Simulation summary

Calculations on RbCo3O6 (C2/m) with DFT-HSE06 yield a formation energy of -1.2 eV/atom.

Calculations on rhombohedral bismuth indium selenide (BiInSe3) (#160) (temperature: 600, bands: hse06, doping: 19) with Boltzmann transport at a constant relaxation time (r²SCAN's bands fitted to HSE06's, with spin-orbit coupling) yield a Seebeck coefficient with 10¹⁹ electrons per cm³ at 600 K from the bands alone of -233 μV/K, a conductivity mass with 10¹⁹ electrons per cm³ at 600 K of 0.34 mₑ, a complexity factor with 10¹⁹ electrons per cm³ at 600 K of 0.8, a peak power factor with electrons at 600 K for 10 fs of 7.6 μW/(cm K²), a peak power factor with electrons at 600 K for 10 fs along the best axis of 18.4 μW/(cm K²) and a ratio of the best axis's peak power factor with electrons at 600 K to the worst axis's at that doping of 1.0.

Calculations on cubic LuPd3 intermetallic (#221) with the Boltzmann equation for a metal (r²SCAN, scaled by Ziman's formula, with PBEsol's spin-orbit correction) yield a phonon-limited resistivity at 77 K by Ziman's formula of 1.79 μΩ cm.

Calculations on tetragonal lead titanium oxide (Pb9TiO11) (#75) with r²SCAN+rVV10 yield a density of 9.11 g/cm³, an energy above competing phases of 64 meV/atom and a cohesive energy of 4.58 eV/atom.

With DFT-r2SCAN, we obtain for CsZnP (P63/mmc) an electronic permittivity by r2SCAN of 7.22.

Calculations on Ag2HgGeSe3S (P1) with r²SCANh yield a magnetic moment of 0.0 μB/atom.

Calculations on tetragonal gadolinium platinum silicide (GdPt2Si2) (#129) with r²SCAN+rVV10 (remark: the magnetic order is undecided) yield a magnetic moment of 0.0 μB/atom.

With r²SCAN+rVV10, we obtain for cubic Sc2Ni intermetallic (#227) a calculated band gap of 0.0 eV. Experiment gives Sc2Ni (Fd-3m) a band gap of 0 eV (fcc, a metal, no gap).

With DFT-r2SCAN, we obtain for cubic iron aluminum silicide (Fe2Al3Si) (#227) a spin polarisation of the current, negative for the minority spin of 0.00 %, a lowest plasma frequency of any direction of 1.05 eV, a highest plasma frequency of any direction of 1.05 eV, a resistivity times mean free path of 64.6 10⁻¹⁶ Ω m², a resistivity times mean free path, along the best axis of 64.6 10⁻¹⁶ Ω m² and a resistivity times mean free path, along the worst axis of 64.6 10⁻¹⁶ Ω m².

Calculations on cubic NiP2 with DFT-r2SCAN yield a magnetic moment of 0.0 μB/atom.

Calculations on Cu2CdO4 (I41/a) with derived from AMSET without the carriers' screening of phonons (r²SCAN's bands fitted to HSE06's, with spin-orbit coupling), and from the phonons' Boltzmann equation (r²SCAN+U) yield a peak figure of merit with electrons at 600 K for the lattice scaled from 300 K of 0.157.

Calculations on monoclinic rubidium sodium cobalt oxide (RbNaCoO3) (#15) with r²SCAN+U yield a formation energy of -1.4 eV/atom.